transition-state theory on rev-vdW-DF2//r²SCAN+rVV10 predicts that the reaction Mo(CO)6 → Mo(CO)5* + CO at a full inhibitor layer of acetic acid (bound by AcOH + OH* → C2H3O2* + H2O; 3.4 per nm²), less one molecule per cell, on OH-terminated amorphous SiO2 (4.1 OH nm⁻²) (1.45 nm² supercell, gas pressure 10 Pa) (remark: not checked against measurements; one patch of a glass that a learned potential made; the slab has a lower form; with estimated vibrations) has a log10 of the net rate per site in s⁻¹, ignoring competing reactions (150 °C) of -11.1, a log10 of the net rate per site in s⁻¹, ignoring competing reactions (250 °C) of -8.9 and a log10 of the net rate per site in s⁻¹, ignoring competing reactions (350 °C) of -7.4. transition-state theory on r²SCAN+rVV10 predicts that the reaction C4H9S* + H* → BuSH at a full inhibitor layer of butanethiol (bound by BuSH + OH* → C4H9S* + H2O; 3.3 per nm²) on OH-terminated amorphous HfO2 (6.7 OH nm⁻²) (1.19 nm² surface unit cell) (remark: this method missed its lab check on layers' densities and losses; one patch of a glass that a learned potential made) has a log10 of the net rate per site in s⁻¹, ignoring competing reactions (150 °C) of -8.3, a log10 of the net rate per site in s⁻¹, ignoring competing reactions (250 °C) of -3.2, a log10 of the net rate per site in s⁻¹, ignoring competing reactions (350 °C) of 0.2 and a log10 of the net rate per site in s⁻¹, ignoring competing reactions (450 °C) of 2.6. transition-state theory on optB88-vdW//r²SCAN+rVV10 gives the reaction phenol → C6H5O* + H* (by C-H scission, with the H going to the surface's N) on bare TiN(100) (1.16 nm² cell, gas at 10 Pa) (remark: r2SCAN+rVV10 missed its lab check on sticking probabilities; the product can fall back, so it assumes a further step that takes 1 s; with estimated vibrations) a log10 of the net rate per site in s⁻¹, ignoring competing reactions (150 °C) of -15.2, a log10 of the net rate per site in s⁻¹, ignoring competing reactions (250 °C) of -14.9, a log10 of the net rate per site in s⁻¹, ignoring competing reactions (350 °C) of -14.7 and a log10 of the net rate per site in s⁻¹, ignoring competing reactions (450 °C) of -14.5. transition-state theory on ωB97M-V//r²SCAN+rVV10 gives the reaction [CH3O3S]* + Mo(CO)6 → [CH3O3S]Mo(CO)5* + CO at a full inhibitor layer of methanesulfonic acid (bound by MeSO3H + OH* → CH3SO3* + H2O; 3.6 per nm²) on OH-terminated amorphous Al2O3 (7.2 OH nm⁻²) (1.11 nm² supercell, gas pressure 10 Pa) (remark: not checked against measurements; one patch of a glass that a learned potential made; the slab has a lower form; with estimated vibrations) a log10 of the net rate per site in s⁻¹, ignoring competing reactions (150 °C) of -9.8, a log10 of the net rate per site in s⁻¹, ignoring competing reactions (250 °C) of -7.8 and a log10 of the net rate per site in s⁻¹, ignoring competing reactions (350 °C) of -6.3. transition-state theory on rev-vdW-DF2//r²SCAN+rVV10 predicts that the reaction [C2H3O2]* + Hf(MeCp)2Me2 → Me* + [C2H3O2]Hf(MeCp)2Me (Hf(MeCp)2Me2 = dimethylbis(methylcyclopentadienyl)hafnium) at a full inhibitor layer of acetic acid (bound by AcOH + NH2* → C2H3O2* + NH3; 4.3 per nm²), less one molecule per cell, on NH2/NH-terminated amorphous Si3N4 (4.3 NH2/nm², 4.3 NH/nm²) (1.16 nm² supercell, gas pressure 10 Pa) (remark: not checked against measurements; crowded by its periodic images; from a constrained structure, not a true saddle; its edge-sharing tetrahedra may be unusually reactive; one patch of a glass that a learned potential made; the slab has a lower form; with estimated vibrations) has a log10 of the net rate per site in s⁻¹, ignoring competing reactions (150 °C) of -13.9, a log10 of the net rate per site in s⁻¹, ignoring competing reactions (250 °C) of -11.7 and a log10 of the net rate per site in s⁻¹, ignoring competing reactions (350 °C) of -10.2. transition-state theory on optB88-vdW//r²SCAN+rVV10 predicts that the reaction HfCpCl3 → Hf(C5H5)Cl2* + Cl* (HfCpCl3 = trichloro(cyclopentadienyl)hafnium) at a full inhibitor layer of bis(dimethylamino)dimethylsilane (bound by SiMe2(NMe2)2 → SiC4H12N* + C2H6N*; 1.3 per nm²) on W(110) (clean surface) (1.48 nm² supercell, gas pressure 10 Pa) (remark: not checked against measurements; the product can fall back, so it assumes a further step that takes 1 s; with estimated vibrations) has a log10 of the net rate per site in s⁻¹, ignoring competing reactions (150 °C) of -21.7, a log10 of the net rate per site in s⁻¹, ignoring competing reactions (250 °C) of -20.4 and a log10 of the net rate per site in s⁻¹, ignoring competing reactions (350 °C) of -19.5. transition-state theory on optB88-vdW//r²SCAN+rVV10 gives the reaction Ru(tmm)(CO)3 → C7H5O3Ru* + H* (by C-H scission; Ru(tmm)(CO)3 = tricarbonyl(trimethylenemethane)ruthenium) at a full inhibitor layer of butylphosphonic acid (bound by BuPO3H2 → PC4H10O3* + ½ H2; 5.7 per nm²), less one molecule per cell, on bare Ru(0001) (1.57 nm² cell, gas at 10 Pa) (remark: not checked against measurements; assumes that the H is carried off; from a constrained structure, not a true saddle; the reference layer relaxed to a lower form; the top may be a constrained point on the way into the layer; with estimated vibrations) a log10 of the net rate per site in s⁻¹, ignoring competing reactions (150 °C) of -21.1, a log10 of the net rate per site in s⁻¹, ignoring competing reactions (250 °C) of -17.3 and a log10 of the net rate per site in s⁻¹, ignoring competing reactions (350 °C) of -14.7. transition-state theory on optB88-vdW//r²SCAN+rVV10 predicts that the reaction MeSO3H → O3SMe* + H* (by O-H scission; MeSO3H = methanesulfonic acid) on Cu(111) (clean surface) (0.88 nm² supercell, gas pressure 10 Pa) (remark: r2SCAN+rVV10 missed its lab check on sticking probabilities; assumes that the H is carried off) has a log10 of the net rate per site in s⁻¹, ignoring competing reactions (150 °C) of 2.8, a log10 of the net rate per site in s⁻¹, ignoring competing reactions (250 °C) of 2.3, a log10 of the net rate per site in s⁻¹, ignoring competing reactions (350 °C) of 2.0 and a log10 of the net rate per site in s⁻¹, ignoring competing reactions (450 °C) of 1.8.